formula & symmetry & method & result \\
\hline
SrSn2As2 & R-3m & DFT (PBE) & ΔE$_f$ -0.6 eV/atom \\
Tl2(OH)Br & P21/m & r2SCAN+rVV10 & net spin moment 0.0 Bohr magnetons per atom \\
CsBr$_3$ & Pnma, #62 & hybrid DFT (HSE06) & computed band gap 3.3 eV \\
PdO$_2$ & P$\bar{3}$m1, #164 & r2SCAN+rVV10 & barrier height for layer gliding 3.52 meV/Å^2; sliding energy barrier (higher value if there are two interlayer gaps) 3.52 meV/Å^2 \\
NaInTe$_2$ & I$\bar{4}$2d, #122 & r2SCAN+rVV10 & D$_{calc}$ 4.39 g cm⁻³; signed distance to the hull of all other phases (positive above) 23 meV atom⁻¹; cohesion energy 2.90 eV/atom \\
NaPH$_2$ & P2$_1$/m, #11 & r2SCAN+rVV10 & net spin moment 0.0 Bohr magnetons per atom \\
K$_2$Mo$_3$As$_3$ & P$\bar{6}$m2, #187 & r2SCAN+rVV10 & D$_{calc}$ 5.04 g cm⁻³; signed distance to the hull of all other phases (positive above) -3 meV atom⁻¹; cohesion energy 4.05 eV/atom; DOS at the Fermi level 0.35 per eV per atom \\
Mg3Cd2 & P4/mbm & DFT (r2SCAN) & planar-surface α$_s$ 13 %; localized surface plasmon resonance quality factor −ε$_1$/ε$_2$ at 250 nm 4.70; reflectivity at 250 nm 85 %; T$_{vis}$ (daylight, 10 nm thick film) 21 % \\
Pb$_3$SnS$_3$I$_2$ & P3m1, #156 & hybrid DFT (HSE06) & computed band gap 1.2 eV \\
SrBePH & P3m1 & DFT (r2SCAN) & volume 15 Å³/atom \\
BaNiP & P$\bar{6}$m2, #187 & DFT (r2SCAN) & volume 22 Å³/atom \\
La$_3$Sn & P6$_3$/mmc, #194 & r2SCAN+rVV10 & computed band gap 0.0 eV \\